Calculated properties

Q: What does DFT-PBE give for GeSi2C2Sn [Cm] (+1.5% biaxial strain in the (100) plane)?
A: The density of states within about 0.2 eV of the Fermi level is 0.087 states/eV per atom, the energy relative to the unstrained cell is 5.351 meV/atom and the mean in-plane stress, positive in tension is 3.776 GPa.

Q: What does DFT (LDA) give for ordered Al0.75In0.25N [Pm-3m] (at 6 GPa)?
A: The static dielectric constant is 34.

Task: estimate the DFT-r2SCAN result for TiMoS2Se2 [P-6m2] (remark: doubtful: it includes the strain energy of another functional's geometry).
Answer: formation energy -1.0 eV per atom

Q: What does r2SCAN+D3(BJ) give for Al6P5As [P-4m2]?
A: The volume is 21 Å³ per atom.

Task: estimate the MACE-MPA-0 (machine-learned potential) result for Ga3AlO6 [R3] (+3% biaxial strain in the (0001) plane, other dimensions held).
Answer: energy relative to the unstrained cell 27.02 meV/atom and mean in-plane stress, positive in tension 13.91 GPa

Task: estimate the EAM (force field) result for Fe2Pt3Ni3 [Pmm2] (biaxially strained by +0.8% in the (001) plane).
Answer: energy relative to the unstrained cell 1.214 meV/atom and mean in-plane stress, positive in tension 1.971 GPa

Task: estimate the DFT-PBE result for Ca2In2O5 [Ima2] (biaxially strained by +1% in the (001) plane).
Answer: calculated smallest direct gap 0.948 eV

Q: What does DFT-r2SCAN give for GaAl2As3 [P3m1] (biaxially strained by +2% in the (11-20) plane)?
A: The energy relative to the unstrained cell is 8.979 meV/atom and the mean in-plane stress, positive in tension is 3.111 GPa.